{"compound": "O vacancy near the interfaces of HfO2 over SiO2 on Si(001)", "system": "4.6 Å inside the amorphous HfO2 layer from interface 3 (second SiO2/HfO2 boundary), 3 Hf neighbours bonded", "method": "HISS", "remark": "one site in one model; a metastable level in HSE06; the same calculation in HSE06 missed its lab check", "Fermi energy relative to the Si VBM at which charge states +1 and 0 are equally stable [eV]": 0.46}
{"compound": "the reaction Rh(Me-amd)(CO)2* → Rh(CO)2* + Me-amd* on Rh(111) precovered with 10.2 Si per nm²", "system": "1.57 nm² cell, Me-amd: N,N'-dimethylacetamidinate", "method": "rev-vdW-DF2", "remark": "the surface itself rearranges", "dTS(Rh-N), breaking bond [Å]": 2.57, "magnitude of the imaginary frequency at the transition state in the rigid-slab approximation [cm^-1]": 60, "q_Bader(ads) at the TS [e]": -1.07, "zero-point energy correction to the forward activation energy [eV]": -0.01}
{"compound": "baddeleyite-type HfO2", "system": "defect pair of a calcium-on-hafnium substitution and a fluorine interstitial defect (Ca_Hf–F_i), net magnetization 1 μB (q = -2), 0 μB (q = -3), metastable geometry for q = -2", "method": "HSE06 hybrid DFT", "remark": "one charge is never the lowest (negative U)", "total mass-weighted distortion ΔQ (-2/-3) [amu^½ Å]": 3.46, "maximum atomic displacement between charge states -2 and -3 [Å]": 0.23}
{"compound": "Co", "space_group": "Fm-3m, no. 225", "system": "S–vacancy complex, ferromagnetic host with equilibrated vacancies, in 1 bar H2S + 1 bar H2, compound phases excluded", "method": "PBEsol on rescaled RPBE geometries", "remark": "not checked against measurements; it has a very soft mode at the vacancy, so its vibrations are rough; beyond the dilute limit, so only a formal value", "log10 of the sulfur solubility (atoms per host atom) at 800 °C": -1.7}
{"compound": "(101) surface of α-cristobalite SiO2 with a single-silanol density of 4.9 nm⁻²", "system": "C atom (in C8H17N2Ni; bonded to H, N and 2 C; C-N 1.46 Å, C-C 1.52 to 1.53 Å) of the adsorbed product of the step O-H* + Ni(iPr-amd)2 → O-Ni(iPr-amd)* + HiPr-amd (iPr-amd = N,N'-diisopropylacetamidinato), areal coverage of 0.61 per square nanometer", "method": "r2SCAN ΔSCF on r2SCAN+rVV10 geometries", "remark": "its lab check passed, but had no case like this; the product may have lower forms", "binding energy Eb of the carbon 1s level with respect to the vacuum level of the surface without adsorbates (calibrated to one measured line) [eV]": 291.82}
{"compound": "ordered Ga0.25Al0.75P", "space_group": "No. 215", "system": "bismuth substitutional on aluminum, an ordered alloy", "method": "r2SCAN meta-GGA", "Q_Bader(Bi), q = +2 [e]": 0.80, "Q_Bader(Bi), q = +1 [e]": 0.82, "Q_Bader(Bi), q = 0 [e]": 0.84}
{"compound": "solid Mg(C6H8B)2 (C6H8B has SMILES CB1C=C[CH-]C=C1)", "system": "molecular crystal, space group P21/c, 2 formula units per primitive cell", "method": "rev-vdW-DF2", "remark": "this method missed its lab check on differences between like compounds; this functional's sublimation energies depend on the pseudopotentials", "sublimation energy excluding zero-point and thermal contributions [kJ mol⁻¹]": 99.3, "heat of sublimation at 298 K [kJ mol⁻¹]": 93.5, "negative of the intermolecular contribution to the lattice energy (−U_inter) [kJ mol⁻¹]": 101.0, "energy of the gas-phase optimised molecule relative to the isolated molecule in its crystal conformation [kJ mol⁻¹]": -1.8}
{"compound": "α-Al2O3", "space_group": "R-3c, no. 167", "system": "defect pair of a carbon-on-oxygen substitution and a lanthanum-on-aluminum substitution (C_O–La_Al), energetically preferred configuration in each charge state", "method": "HSE06 hybrid DFT", "remark": "not checked against measurements", "change in defect formation energy at -1.5% volumetric strain under hydrostatic deformation, charge state 0 [meV]": 541, "change in defect formation energy at +1.5% volumetric strain under hydrostatic deformation, charge state 0 [meV]": -533, "change in defect formation energy at -2% biaxial strain in the (001) plane for charge state 0 [meV]": 1224, "change in defect formation energy at +2% biaxial strain in the (001) plane for charge state 0 [meV]": -1152, "strain-induced shift in formation energy for the lowest-energy defect orientation, uniaxial stress along [100], -1% strain, q = 0 [meV]": 96, "strain-induced shift in formation energy for the lowest-energy defect orientation, uniaxial stress along [100], +1% strain, q = 0 [meV]": -319}
{"compound": "TiAlN2", "space_group": "I41/amd", "system": "interstitial Br, Br takes a site of N and pushes that atom out, under 1 bar of Br2, if no compound forms", "method": "r2SCAN meta-GGA", "remark": "not checked against measurements; the small cell strains the interstitial, raising its energy", "log10 of the bromine solubility (atoms per host atom) at 100 °C": -140.8, "log10 of the bromine solubility (atoms per host atom) at 400 °C": -80.3, "log10 of the bromine solubility (atoms per host atom) at 800 °C": -52.1}
{"compound": "zinc-blende CdTe", "space_group": "F-43m", "system": "F on Te's site, in its lowest form at each charge", "method": "HSE06 hybrid DFT", "remark": "not checked against measurements", "lowest eigenvalue of the elastic dipole tensor in charge state -1, with the Fermi level at the VBM (positive for lattice expansion) [eV]": -10.5, "intermediate principal component of the defect elastic dipole in charge state -1, Fermi energy at the valence-band maximum, positive for a defect that expands the host [eV]": -8.9, "P_max(q = -1, EF = E_VBM), largest eigenvalue of the elastic dipole tensor (positive = expansion) [eV]": -5.4}
{"compound": "wurtzite GaN", "system": "defect pair of a boron-on-gallium substitution and the nitrogen self-interstitial (B_Ga–N_i), charge 0, Cs symmetry, local vibrational mode: the 4th highest of 10", "method": "r2SCAN meta-GGA", "remark": "may lie within the host's longitudinal optical band", "fraction of the mode's kinetic energy on one N atom 1.66 Å from the defect B atom": 0.55, "kinetic energy distribution (KED) fraction for the B atom in the defect": 0.21, "fraction of the mode's kinetic energy on an N atom 1.64 Å from the defect's B (larger fraction of 2 such atoms)": 0.02, "fractional contribution to the mode's kinetic energy from the smaller contributor of 2 nitrogen atoms 1.64 Å from the defect's boron": 0.02, "inclination to the c axis of the motion of the boron atom in the defect [°]": 89}
{"compound": "amorphous Ga-Zn mixed oxide with a molar Ga-to-Zn ratio of 5:1", "system": "O atom (neighbours Ga at 1.82 Å (which has 4 O), Ga at 1.84 Å (4 O), Zn at 2.00 Å (3 O)), defect-free quenched configuration #6, spectral broadening 1 eV, measured ZnO peak used as the energy calibration standard", "method": "LAK with a full core hole on r2SCAN geometries", "remark": "such values missed their lab check; a learned potential made the glass", "O K-edge XANES onset energy at σ = 0.25 Mb [eV]": 532.92, "O K-edge XAS centroid (528–548 eV) [eV]": 538.53, "energy of the 1st of 3 peaks in the oxygen K-edge X-ray absorption spectrum [eV]": 534.4, "O K-edge NEXAFS peak energy (2nd peak out of 3) [eV]": 538.1, "photon energy at the 3rd of 3 O K-edge absorption maxima [eV]": 542.3}
{"compound": "low-density amorphous InGaZnO4 (4.75 g/cm³)", "system": "O atom (neighbours Ga at 1.86 Å (which has 4 O), In at 2.11 Å (5 O), In at 2.11 Å (5 O); 2.7 Å from the defect) at an O vacancy holding two H (charge 0; as two H on metals; the missing O was bonded to 2 In, 1 Ga and 1 Zn; nearest metals In at 2.0 Å, Ga at 2.3 Å, Zn at 2.6 Å, In at 2.6 Å and Zn at 3.5 Å)", "method": "LAK on r2SCAN geometries", "remark": "such values missed their lab check; a learned potential made the glass; includes a lasting rearrangement of the glass", "¹⁷O quadrupole coupling constant (C_Q) [MHz]": 4.98, "quadrupolar asymmetry parameter ηQ": 0.57}
{"compound": "a bilayer of α-In2Se3-type In2S3 (fourfold side down) on α-In2Se3-type In2S3 (fourfold side up) in AcBbA BcCaB stacking", "system": "at -2% biaxial strain, sites lettered from the bottom, anions in capitals", "method": "optB86b-vdW", "remark": "not checked against measurements; a layer's own planes slip at some shifts, so it may keep its form only by symmetry", "interlayer gap Δz between the interfacial atomic planes [Å]": 2.999, "electrostatic potential step Δφ across the slab (vacuum above minus below) [mV]": 0.3, "rigid-layer shear mode frequency [cm^-1]": 13.8, "rigid-layer compressional mode frequency [cm^-1]": 24.9, "interlayer electrostatic potential difference (top minus bottom, averaged over each layer's atoms) [mV]": 0.3}
{"compound": "hydroxylated (110) face of rutile SnO2 with 4.7 terminal OH and 4.7 bridging OH per nm²", "system": "reaction O-H* + Sn(OMe)4 → O-Sn(OMe)3* + MeOH (first ligand exchange), surface cell area 1.29 nm²", "method": "HSE06-D3(BJ)//r2SCAN+rVV10", "remark": "not checked against measurements; other bonds change too; sensitive to the slab's thickness", "E_ads of the unreacted molecule (negative = bound) [eV]": -1.96, "E(separated products) − E(separated reactants) [eV]": -0.86, "reaction energy from separated reactants to adsorbed products, before desorption [eV]": -1.46, "desorption energy of the volatile product [eV]": 0.60}
{"compound": "anosovite-type Ta3N5", "system": "barium-on-tantalum substitution (Ba_Ta), Wyckoff 4c, CN = 6 (N), d_avg = 2.08 Å", "method": "r2SCAN meta-GGA", "Q_Bader(Ba), q = +1 [e]": 1.51, "Q_Bader(Ba), q = -1 [e]": 1.45, "Q_Bader(Ba), q = -3 [e]": 1.39}
{"compound": "I adsorbed on clean Ru(10-10), coverage 2.2 nm⁻²", "system": "removal of one surface atom as Ru(g), surface unit cell of 0.92 nm²", "method": "rev-vdW-DF2//r2SCAN+rVV10", "remark": "not checked against measurements; an upper bound; its electronic state is in doubt; r2SCAN+rVV10's magnetism here may be an artefact", "E_rem, lowest value among the sites found, any ligands sourced from the surface [eV]": 8.25}
{"compound": "single ruthenium adatom at an A-type step, with its square microfacet, on Zn(0001)", "method": "transition-state theory on PBEsol", "remark": "the same calculation in r2SCAN+rVV10 missed its lab check on barriers; the adatom is metastable, as it's lower once it enters or rearranges the surface; the adatom is partly embedded, or the surface buckles under it; probably depends on the cell's size; the prefactor is assumed, and may be tenfold off", "hop frequency per pathway along the bottom of the step at 25 °C [s⁻¹]": 72, "hop frequency per pathway along the bottom of the step at 100 °C [s⁻¹]": 14000, "hop frequency per pathway along the bottom of the step at 250 °C [s⁻¹]": 6.4e+06, "hop frequency per pathway along the bottom of the step at 400 °C [s⁻¹]": 2e+08}
{"compound": "wurtzite AlN", "system": "defect pair of a gallium-on-aluminum substitution and a germanium-on-aluminum substitution (Ga_Al–Ge_Al), charge 0, spin 1/2, about Cs symmetry, nucleus: Al with 4 N at 1.89 to 1.91 Å, 2.93 Å from the atom with the most spin, mean of 2 alike", "method": "HSE06 hybrid DFT", "remark": "this charge is never the stable one", "quadrupole coupling constant CQ(²⁷Al) [MHz]": -1.74, "electric field gradient asymmetry parameter": 0.28, "net unpaired spin inside the atomic Voronoi polyhedron [electrons]": 0.031, "s-projected spin magnetization within the atom's PAW sphere [electrons]": -0.001, "Nd↑ − Nd↓ in the atom's PAW sphere [electrons]": 0.003}
{"compound": "a single Ni adatom at a close-packed step of Ni(100)", "method": "transition-state theory on RPBE", "remark": "the same calculation in r2SCAN+rVV10 missed its lab check on barriers; the prefactor is assumed, and may be tenfold off", "exchange rate per path for step descent at 25 °C [s⁻¹]": 0.057, "exchange rate per path for step descent at 100 °C [s⁻¹]": 34, "exchange rate per path for step descent at 250 °C [s⁻¹]": 49000, "exchange rate per path for step descent at 400 °C [s⁻¹]": 2.7e+06}
{"compound": "ZrAl3", "space_group": "I4/mmm, no. 139", "system": "D0₂₃ structure, uniaxial tension along [110], all other stresses relaxed", "method": "DFT (PBEsol)", "remark": "not checked against measurements", "engineering tensile strain at peak stress [%]": 17.5}
{"compound": "hydrolysis of the Si-Si bond in Si(SiH3)(OH)2-SiH3 (a cluster model of silicon) in aqueous solution", "system": "direct mechanism in pure water, no adduct, 2 extra explicit H2O", "method": "ωB97M-V/SMD//B3LYP-D4", "remark": "this method missed its lab check", "electronic energy ΔE of the prereaction complex referenced to the free reactants [kJ mol⁻¹]": -42.9, "electronic energy of the first transition state relative to the separated reactants (Si-O forms and Si-Si breaks) [kJ/mol]": 55.3, "Eel(INT, bond broken, new group on the center) − Eel(separated reactants) [kJ mol⁻¹]": 49.6, "ΔE_elec of the H-transfer transition state TS2 vs. separated reactants [kJ mol⁻¹]": 58.2, "electronic energy change from the isolated reactants to the product complex [kJ mol⁻¹]": -144.7}
{"compound": "missing oxygen atom with 2 added hydrogen atoms near the interface of o-Hf0.5Zr0.5O2(100) on a-SiO2", "system": "distance from interface 1 into the amorphous SiO2: 5.7 Å", "method": "HSE06 hybrid DFT", "remark": "one site in one model", "total spin magnetic moment (q = +2) [μB]": 0.00}
{"compound": "single Br atom on free-standing single-layer 1H-MoS2 with a monovacancy in the upper S plane", "system": "landed via the lower side", "method": "rev-vdW-DF2 on r2SCAN+rVV10 geometries", "net spin moment [μB]": 1}
{"compound": "amorphous Si3N4 with 4.3 NH2 and 4.3 NH per nm²", "system": "etch step (*N)Si(OH)3 + H2O(g) → *NH + Si(OH)4(g) (H2O breaking the last Si-N back bond, with a neighbouring group of the surface as the proton's relay; once the site has reacted with 2 H2O), at the Si that starts bonded to O at 1.63, O at 1.64, O at 1.64 and N at 1.71 Å, whose 1.71 Å bond breaks, 1.16 nm² cell", "method": "rev-vdW-DF2//r2SCAN+rVV10", "remark": "not checked against measurements; one patch of a glass that a learned potential made; one site of one small amorphous model; the surface is metastable, as it has a lower form", "adsorption energy ΔE_ads of the unreacted species (more negative = more strongly bound) [eV]": -0.60, "energy of the separated products relative to the separated reactants for the best site found [eV]": 0.54}
{"compound": "tetragonal SrTiO3", "space_group": "I4/mcm", "system": "vacancy of Ti next to interstitial H, charge -3, C1 but nearly Cs symmetry, local vibrational mode: the only one, mainly a stretch of O-H", "method": "r2SCAN meta-GGA", "remark": "the perfect host has unstable modes in r2SCAN", "H→D isotope shift of the defect's harmonic vibrational frequency [cm^-1]": -982.1, "harmonic frequency ratio r = ω(H)/ω(D) for deuterium substitution of the defect's hydrogen": 1.373, "¹⁶O → ¹⁸O isotope shift of the harmonic frequency for an O atom 0.97 Å from the defect H atom [cm^-1]": -11.8}
{"compound": "zinc-blende SiGe", "space_group": "F-43m, no. 216", "system": "defect pair of a boron-on-silicon substitution and a missing silicon atom (B_Si–V_Si), chemically ordered alloy, total spin moment of 2 μ_B in the -1 charge state and 1 μ_B in the -2 charge state", "method": "r2SCAN meta-GGA", "remark": "the spin is unsure; the pair isn't bound at some charges; this method missed its lab check", "(-1/-2) CTL above the VBM [eV]": 0.59, "(-1/-2) CTL below the CBM [eV]": 0.19}
{"compound": "W_Hf near the a-HfO2/monolayer WSe2 interface", "system": "1.8 Å into the amorphous HfO2 from interface 1, at a site bonded to 5 O, Fermi level at the VBM of monolayer WSe2, against bcc W and hcp Hf", "method": "HISS", "remark": "one site in one model; includes a wider rearrangement of the stack; a hybrid's energy for a metal is a doubtful reference; not checked against measurements", "defect formation energy in charge state +2 [eV]": 4.14, "defect formation energy in charge state +1 [eV]": 4.41}
{"compound": "amorphous In-Ga mixed oxide with a molar In-to-Ga ratio of 1:2", "system": "O atom (neighbours Ga at 1.94 Å (which has 6 O), In at 2.19 Å (5 O), In at 2.22 Å (6 O), In at 2.27 Å (6 O); 2.46 Å from the defect) at interstitial H (charge -1; as H on metal; nearest metals In at 1.7 Å, In at 2.3 Å, Ga at 3.0 Å, In at 3.1 Å and Ga at 3.1 Å)", "method": "r2SCAN meta-GGA", "remark": "such values missed their lab check; a learned potential made the glass; usually not the lowest form at this charge", "¹⁷O quadrupole coupling constant (C_Q) [MHz]": -2.68, "quadrupolar asymmetry parameter ηQ": 0.34}
{"compound": "pristine Mo(110) slab", "system": "band of the C-H stretch of CH3 bonded to Mo and Si (the 2nd highest in wavenumber of 3 such; one mode per cell) at the reacting site after the step SiHMe3 → SiMe3* + H*, 1.1 nm² supercell", "method": "rev-vdW-DF2", "remark": "not checked against measurements; the product may have lower forms", "infrared intensity per cell for polarization perpendicular to the surface [km/mol]": 0.4}
{"compound": "clean Ge(111)-2×2 with adatoms", "system": "reaction Al(CH3)3(g) → Al(CH3)2* + CH3* (dissociative adsorption; Al(CH3)2 goes to the Ge rest atom and CH3 to the Ge adatom) at an adatom and the nearest rest atom (bare Ge and bare Ge), 1.66 nm² cell", "method": "r2SCAN+rVV10", "transition-state interatomic distance of the Al–Ge bond made in the reaction [Å]": 2.59, "transition-state interatomic distance of the C–Ge bond made in the reaction [Å]": 2.37, "TS bond length of the Al–C bond that is cleaved [Å]": 2.16, "lower bound on ν_imag at the transition state [cm^-1]": 350}
{"compound": "tetragonal GeO2", "system": "defect pair of a nitrogen-on-oxygen substitution and a missing oxygen atom (N_O–V_O), charge 0, spin 1/2, about C2v symmetry, nucleus: O with 3 Ge at 1.87 to 1.93 Å, 3.99 Å from the atom with the most spin, mean of 4 alike", "method": "HSE06 hybrid DFT", "remark": "this charge is never the stable one", "¹⁷O principal hyperfine coupling constant (smallest in magnitude) [MHz]": -21.3, "intermediate-magnitude principal value of the ¹⁷O hyperfine tensor [MHz]": -21.5, "principal component of A(¹⁷O) with the largest absolute value [MHz]": -27.1, "core spin-polarisation contribution to A_iso(¹⁷O) [MHz]": 0.94}